Computed values

Within r2SCAN+rVV10, KSO3Cl (P21/m) is found to have an atomic volume of 18.5 Å³ per atom.